Simulation summary

1. 4H-SiC in P63mc, C on Si's site next to interstitial C, 4H polytype, charge -1, spin 1/2, on the quasi-cubic site of Si, about Cs symmetry, nucleus: C with 1 C at 1.54 Å and 3 Si at 1.88 to 1.99 Å, 1.54 Å from the atom with the most spin: DD-PBE0 on HSE06 geometries isotropic ¹³C hyperfine coupling a -18.5 MHz, axial ¹³C hyperfine coupling b (A∥ = a + 2b) 2.31 MHz, net spin on the atom (in its Voronoi cell) 0.024 electrons
2. C in Fd-3m, Ru on C's site, charge -1, spin 1/2, about C3v symmetry, nucleus: C with 3 C at 1.49 to 1.50 Å and 1 Ru at 1.81 Å, 1.81 Å from the atom with the most spin: DD-PBE0 on HSE06 geometries isotropic ¹³C hyperfine coupling a 57.1 MHz, axial ¹³C hyperfine coupling b (A∥ = a + 2b) 27.0 MHz, net spin on the atom (in its Voronoi cell) 0.217 electrons